Computed values

amorphous In-Ga-Zn oxide (In:Ga:Zn = 1:3:6), Ga atom (neighbours O at 1.89, 1.90, 1.94 and 2.08 Å; H at 1.64 Å; nearest metal Zn at 2.76 Å; 1.64 Å from the defect) at interstitial H (charge -1; as H on metal; nearest metals Ga at 1.6 Å, Zn at 1.9 Å, Ga at 2.5 Å, Zn at 3.2 Å and Zn at 3.5 Å) by LAK on r2SCAN geometries (remark: such values missed their lab check; a learned potential made the glass; usually not the lowest form at this charge) -> ⁷¹Ga quadrupolar coupling constant C_Q 23.5 MHz, electric field gradient asymmetry parameter 0.65
amorphous oxide of Ga and Zn in the atomic ratio 5:1, Ga atom (bonded to 5 O; 2.55 Å from the defect) at interstitial H (charge -1; as a hydroxyl; nearest metals Ga at 2.4 Å, Ga at 2.6 Å, Ga at 2.6 Å, Ga at 2.8 Å and Zn at 2.8 Å) by r2SCAN (remark: such values missed their lab check; a learned potential made the glass; it may ionize in a larger cell; metals trap two of the electrons, and in HSE06 such forms are almost never as stable as charge +1; includes a lasting rearrangement of the glass) -> ⁷¹Ga quadrupolar coupling constant C_Q 12.1 MHz, electric field gradient asymmetry parameter 0.75